Calculated properties

We ran r²SCAN on Cu2PdSe3 [C2/m, No. 12] and found that its plasma frequency is 2.73 eV, its rms Fermi velocity is 2.79 ×10⁵ m/s, its resistivity times mean free path is 20.2 ×10⁻¹⁶ Ω m², its lowest plasma frequency is 2.12 eV, its highest plasma frequency is 3.24 eV and its resistivity times mean free path along best axis is 14.1 ×10⁻¹⁶ Ω m².
When LaCuGe [P6_3/mmc, No. 194] is calculated with r²SCAN, the plasma frequency is 1.86 eV, the rms Fermi velocity is 3.85 ×10⁵ m/s, the resistivity times mean free path is 62.5 ×10⁻¹⁶ Ω m², the lowest plasma frequency is 1.02 eV, the highest plasma frequency is 2.16 eV and the resistivity times mean free path along best axis is 48.3 ×10⁻¹⁶ Ω m².
We ran r²SCAN on Ca3Cu3Zn [Cmcm, No. 63] and found that its plasma frequency is 3.55 eV, its rms Fermi velocity is 4.54 ×10⁵ m/s, its resistivity times mean free path is 19.3 ×10⁻¹⁶ Ω m², its lowest plasma frequency is 2.39 eV, its highest plasma frequency is 4.14 eV and its resistivity times mean free path along best axis is 15.2 ×10⁻¹⁶ Ω m².
We ran r²SCAN on RuPd7Pt4 [P-3m1] and found that its plasma frequency is 6.19 eV, its rms Fermi velocity is 3.90 ×10⁵ m/s, its resistivity times mean free path is 6.24 ×10⁻¹⁶ Ω m², its lowest plasma frequency is 4.06 eV, its highest plasma frequency is 7.02 eV and its resistivity times mean free path along best axis is 4.94 ×10⁻¹⁶ Ω m².
When MoCr3N [Pm-3m, No. 221] is calculated with r²SCAN, the plasma frequency is 2.46 eV, the rms Fermi velocity is 2.49 ×10⁵ m/s and the resistivity times mean free path is 21.9 ×10⁻¹⁶ Ω m².
We ran r²SCAN on V10Ge6N [P-31m, No. 162] and found that its plasma frequency is 1.41 eV, its rms Fermi velocity is 1.20 ×10⁵ m/s, its resistivity times mean free path is 33.1 ×10⁻¹⁶ Ω m², its lowest plasma frequency is 1.31 eV, its highest plasma frequency is 1.59 eV and its resistivity times mean free path along best axis is 25.4 ×10⁻¹⁶ Ω m².
We ran r²SCAN on Ca6Ag5Au [Cmmm, No. 65] and found that its plasma frequency is 5.77 eV, its rms Fermi velocity is 6.46 ×10⁵ m/s, its resistivity times mean free path is 10.5 ×10⁻¹⁶ Ω m², its lowest plasma frequency is 5.73 eV, its highest plasma frequency is 5.81 eV and its resistivity times mean free path along best axis is 10.4 ×10⁻¹⁶ Ω m².
When Y4Pt3Si [Pmm2, No. 25] is calculated with r²SCAN, the plasma frequency is 3.45 eV, the rms Fermi velocity is 4.05 ×10⁵ m/s, the resistivity times mean free path is 19.0 ×10⁻¹⁶ Ω m², the lowest plasma frequency is 1.86 eV, the highest plasma frequency is 4.09 eV and the resistivity times mean free path along best axis is 14.0 ×10⁻¹⁶ Ω m².
When Ca2PdIn3 [Pmm2, No. 25] is calculated with r²SCAN, the plasma frequency is 5.09 eV, the rms Fermi velocity is 7.97 ×10⁵ m/s, the resistivity times mean free path is 16.0 ×10⁻¹⁶ Ω m², the lowest plasma frequency is 3.82 eV, the highest plasma frequency is 6.56 eV and the resistivity times mean free path along best axis is 10.6 ×10⁻¹⁶ Ω m².
We ran r²SCAN on Sc2TaCo2 [Immm] and found that its plasma frequency is 3.36 eV, its rms Fermi velocity is 3.52 ×10⁵ m/s, its resistivity times mean free path is 17.2 ×10⁻¹⁶ Ω m², its lowest plasma frequency is 1.92 eV, its highest plasma frequency is 4.65 eV and its resistivity times mean free path along best axis is 9.55 ×10⁻¹⁶ Ω m².
When Sr2Pt4BiAs3 [P-4m2, No. 115] is calculated with r²SCAN, the plasma frequency is 3.83 eV, the rms Fermi velocity is 5.13 ×10⁵ m/s, the resistivity times mean free path is 19.1 ×10⁻¹⁶ Ω m², the lowest plasma frequency is 2.81 eV, the highest plasma frequency is 4.25 eV and the resistivity times mean free path along best axis is 15.2 ×10⁻¹⁶ Ω m².
We ran r²SCAN on Pd6InSn [P4/mmm, No. 123] and found that its plasma frequency is 4.15 eV, its rms Fermi velocity is 4.02 ×10⁵ m/s, its resistivity times mean free path is 13.4 ×10⁻¹⁶ Ω m², its lowest plasma frequency is 4.03 eV, its highest plasma frequency is 4.21 eV and its resistivity times mean free path along best axis is 13.2 ×10⁻¹⁶ Ω m².
When ScPt5Al [P4/mmm, No. 123] is calculated with r²SCAN, the plasma frequency is 4.82 eV, the rms Fermi velocity is 4.94 ×10⁵ m/s, the resistivity times mean free path is 12.0 ×10⁻¹⁶ Ω m², the lowest plasma frequency is 3.99 eV, the highest plasma frequency is 5.19 eV and the resistivity times mean free path along best axis is 11.2 ×10⁻¹⁶ Ω m².
We ran r²SCAN on MgPd3Sn [C2/c, No. 15] and found that its plasma frequency is 6.16 eV, its rms Fermi velocity is 8.79 ×10⁵ m/s, its resistivity times mean free path is 11.6 ×10⁻¹⁶ Ω m², its lowest plasma frequency is 4.70 eV, its highest plasma frequency is 7.06 eV and its resistivity times mean free path along best axis is 8.82 ×10⁻¹⁶ Ω m².
When ZrPtIn5 [P4/mmm, No. 123] is calculated with r²SCAN, the plasma frequency is 4.89 eV, the rms Fermi velocity is 6.97 ×10⁵ m/s, the resistivity times mean free path is 15.4 ×10⁻¹⁶ Ω m², the lowest plasma frequency is 3.63 eV, the highest plasma frequency is 5.41 eV and the resistivity times mean free path along best axis is 12.8 ×10⁻¹⁶ Ω m².
We ran r²SCAN on ScMgPt2 [P4/mmm] and found that its plasma frequency is 5.74 eV, its rms Fermi velocity is 8.22 ×10⁵ m/s, its resistivity times mean free path is 13.2 ×10⁻¹⁶ Ω m², its lowest plasma frequency is 2.21 eV, its highest plasma frequency is 6.85 eV and its resistivity times mean free path along best axis is 9.43 ×10⁻¹⁶ Ω m².
We ran r²SCAN on Li2IrPtCd2In2 [P-4m2, No. 115] and found that its plasma frequency is 6.54 eV, its rms Fermi velocity is 9.19 ×10⁵ m/s, its resistivity times mean free path is 11.0 ×10⁻¹⁶ Ω m², its lowest plasma frequency is 6.42 eV, its highest plasma frequency is 6.60 eV and its resistivity times mean free path along best axis is 10.7 ×10⁻¹⁶ Ω m².
We ran r²SCAN on NbPd4Au2 [P1] and found that its plasma frequency is 2.69 eV, its rms Fermi velocity is 2.96 ×10⁵ m/s, its resistivity times mean free path is 23.0 ×10⁻¹⁶ Ω m², its lowest plasma frequency is 2.00 eV, its highest plasma frequency is 3.49 eV and its resistivity times mean free path along best axis is 15.7 ×10⁻¹⁶ Ω m².
When ScTi5In6 [Immm] is calculated with r²SCAN, the plasma frequency is 2.66 eV, the rms Fermi velocity is 3.61 ×10⁵ m/s, the resistivity times mean free path is 27.9 ×10⁻¹⁶ Ω m², the lowest plasma frequency is 1.90 eV, the highest plasma frequency is 3.21 eV and the resistivity times mean free path along best axis is 19.0 ×10⁻¹⁶ Ω m².
We ran r²SCAN on Mg3Au4Al4 [Immm, No. 71] and found that its plasma frequency is 5.72 eV, its rms Fermi velocity is 8.63 ×10⁵ m/s, its resistivity times mean free path is 13.7 ×10⁻¹⁶ Ω m², its lowest plasma frequency is 5.23 eV, its highest plasma frequency is 6.03 eV and its resistivity times mean free path along best axis is 12.9 ×10⁻¹⁶ Ω m².
When Pt12InSn3 [P4/mmm, No. 123] is calculated with r²SCAN, the plasma frequency is 2.24 eV, the rms Fermi velocity is 2.85 ×10⁵ m/s, the resistivity times mean free path is 30.1 ×10⁻¹⁶ Ω m², the lowest plasma frequency is 1.99 eV, the highest plasma frequency is 2.35 eV and the resistivity times mean free path along best axis is 27.6 ×10⁻¹⁶ Ω m².
We ran r2SCAN+rVV10 on La3ZnO [Cmcm, No. 63] and found that its plasma frequency is 2.88 eV, its rms Fermi velocity is 3.45 ×10⁵ m/s, its resistivity times mean free path is 21.2 ×10⁻¹⁶ Ω m², its lowest plasma frequency is 2.59 eV, its highest plasma frequency is 3.23 eV and its resistivity times mean free path along best axis is 17.2 ×10⁻¹⁶ Ω m².
We ran r²SCAN on Ti2Rh2Zn [Immm, No. 71] and found that its plasma frequency is 4.02 eV, its rms Fermi velocity is 3.64 ×10⁵ m/s, its resistivity times mean free path is 12.2 ×10⁻¹⁶ Ω m², its lowest plasma frequency is 3.38 eV, its highest plasma frequency is 4.41 eV and its resistivity times mean free path along best axis is 10.4 ×10⁻¹⁶ Ω m².
We ran r²SCAN on Cu6TiMoSe8 [P-42m, No. 111] and found that its plasma frequency is 0.46 eV, its rms Fermi velocity is 1.32 ×10⁵ m/s, its resistivity times mean free path is 339 ×10⁻¹⁶ Ω m², its lowest plasma frequency is 0.09 eV, its highest plasma frequency is 0.56 eV and its resistivity times mean free path along best axis is 232 ×10⁻¹⁶ Ω m².